At the r²SCAN+rVV10 level, Al4MnZnSe8 [P-4, tetragonal] shows an average Bader charge of Zn of 0.83 e, an average Bader charge of Mn of 1.13 e, an average Bader charge of Al of 2.22 e and an average Bader charge of Se of -1.36 e. At the r²SCAN+rVV10 level, C14H14N4O4 [P-1] shows an average Bader charge of C of 0.45 e, an average Bader charge of H of 0.17 e, an average Bader charge of O of -1.25 e and an average Bader charge of N of -0.90 e. According to r²SCAN, CoMn5 [P4/mmm, tetragonal] has an average Bader charge of Mn of 0.11 e and an average Bader charge of Co of -0.54 e. According to r²SCAN, Zr2GdF11 [Ibam, orthorhombic] has an average Bader charge of Gd of 2.42 e, an average Bader charge of Zr of 2.92 e and an average Bader charge of F of -0.75 e. At the r²SCAN level, Ag2Co3La8 [P2/m, monoclinic] shows an average Bader charge of La of 0.99 e, an average Bader charge of Co of -1.63 e and an average Bader charge of Ag of -1.50 e. According to r²SCAN, Zn15Cr [P-6m2, hexagonal] has an average Bader charge of Cr of 0.54 e and an average Bader charge of Zn of -0.04 e. At the r²SCAN+rVV10 level, CaTlCs2Cl5 [P4/mmm, tetragonal] shows an average Bader charge of Cs of 0.87 e, an average Bader charge of Tl of 0.77 e, an average Bader charge of Ca of 1.57 e and an average Bader charge of Cl of -0.82 e. According to r²SCAN, Rh2NiBa [R3m, rhombohedral] has an average Bader charge of Ba of 1.26 e, an average Bader charge of Ni of -0.18 e and an average Bader charge of Rh of -0.54 e. At the r²SCAN level, In3Ru2NiSc3 [P-62m, hexagonal] shows an average Bader charge of Sc of 1.52 e, an average Bader charge of Ni of -0.88 e, an average Bader charge of Ru of -1.60 e and an average Bader charge of In of -0.16 e. According to r²SCAN, PtRh5Hf4 [C2/m, monoclinic] has an average Bader charge of Hf of 1.72 e, an average Bader charge of Rh of -1.11 e and an average Bader charge of Pt of -1.36 e. At the r²SCAN level, Ti7Ga2 [P-3m1] shows an average Bader charge of Ti of 0.47 e and an average Bader charge of Ga of -1.65 e. According to r²SCAN, CuMnGaS4 [P4122] has an average Bader charge of Cu of 0.62 e, an average Bader charge of Mn of 1.35 e, an average Bader charge of Ga of 1.38 e and an average Bader charge of S of -0.83 e. At the r²SCAN+rVV10 level, NpUBaS6 [P-31c, trigonal] shows an average Bader charge of Ba of 1.58 e, an average Bader charge of U of 2.20 e, an average Bader charge of Np of 2.05 e and an average Bader charge of S of -0.97 e. At the r²SCAN level, NiMg14Y [Amm2, orthorhombic] shows an average Bader charge of Y of 1.08 e and an average Bader charge of Ni of -4.31 e. At the r²SCAN+U level, LiCaTiF6 [Cc] shows an average Bader charge of Li of 0.92 e, an average Bader charge of Ca of 1.71 e, an average Bader charge of Ti of 2.20 e and an average Bader charge of F of -0.81 e. According to r²SCAN, Al6GaAg3 [P-3m1, trigonal] has an average Bader charge of Ag of -0.70 e, an average Bader charge of Ga of -0.40 e and an average Bader charge of Al of 0.42 e. At the r²SCAN level, CsRhF5 [Imma] shows an average Bader charge of Cs of 0.96 e, an average Bader charge of Rh of 2.04 e and an average Bader charge of F of -0.60 e. At the r²SCAN+U level, BiCe3O4Cl4 [Pmm2, orthorhombic] shows an average Bader charge of Ce of 2.13 e, an average Bader charge of Bi of 1.93 e, an average Bader charge of O of -1.31 e and an average Bader charge of Cl of -0.77 e. At the r²SCAN+rVV10 level, C10H4Br2O3 [P2_1/c, monoclinic] shows an average Bader charge of C of 0.30 e, an average Bader charge of H of 0.14 e, an average Bader charge of O of -1.19 e and an average Bader charge of Br of -0.01 e. According to r²SCAN, Ga3Al5 [Cmmm] has an average Bader charge of Ga of -0.67 e and an average Bader charge of Al of 0.40 e. According to r²SCAN+rVV10, C16H16S8 [P21/c] has an average Bader charge of C of -0.32 e, an average Bader charge of H of 0.07 e and an average Bader charge of S of 0.49 e. According to r²SCAN+U, MnCaSr3O6 [R-3c, rhombohedral] has an average Bader charge of Sr of 1.58 e, an average Bader charge of Ca of 1.50 e, an average Bader charge of Mn of 1.92 e and an average Bader charge of O of -1.36 e. At the r²SCAN level, PtU2Si2 [C2/m, monoclinic] shows an average Bader charge of U of 1.09 e, an average Bader charge of Pt of -1.85 e and an average Bader charge of Si of -0.16 e. At the r²SCAN+rVV10 level, C13H11Cl2NO4 [P-1, triclinic] shows an average Bader charge of C of 0.36 e, an average Bader charge of H of 0.18 e, an average Bader charge of O of -1.20 e, an average Bader charge of N of -1.37 e and an average Bader charge of Cl of -0.24 e. At the r²SCAN level, CoTaTi [Fddd, orthorhombic] shows an average Bader charge of Ti of 1.17 e, an average Bader charge of Ta of 0.27 e and an average Bader charge of Co of -1.45 e. At the r²SCAN+rVV10 level, C14H14FeO7 [P2_1, monoclinic] shows an average Bader charge of Fe of 0.88 e, an average Bader charge of H of 0.06 e, an average Bader charge of C of 0.46 e and an average Bader charge of O of -1.17 e. According to r²SCAN+U, FeBiSrBaO6 [F-43m, cubic] has an average Bader charge of Ba of 1.58 e, an average Bader charge of Sr of 1.65 e, an average Bader charge of Bi of 2.56 e, an average Bader charge of Fe of 1.96 e and an average Bader charge of O of -1.29 e. At the r²SCAN+rVV10 level, Sc3SbTe3 [I4_132, cubic] shows an average Bader charge of Sc of 1.65 e, an average Bader charge of Sb of -1.58 e and an average Bader charge of Te of -1.13 e. At the r²SCAN level, Y2SiP4O15 [P2_12_12, orthorhombic] shows an average Bader charge of Y of 2.38 e, an average Bader charge of Si of 3.36 e, an average Bader charge of P of 3.91 e and an average Bader charge of O of -1.58 e. According to r²SCAN, Ag5Sb3 [Cmmm] has an average Bader charge of Ag of 0.02 e and an average Bader charge of Sb of -0.04 e. According to r²SCAN, W2AlKO8 [P-3m1, trigonal] has an average Bader charge of K of 0.89 e, an average Bader charge of Al of 2.62 e, an average Bader charge of W of 2.99 e and an average Bader charge of O of -1.19 e. According to r²SCAN, ZrW6Mo [P4/mmm] has an average Bader charge of Zr of 1.26 e, an average Bader charge of W of -0.24 e and an average Bader charge of Mo of 0.16 e.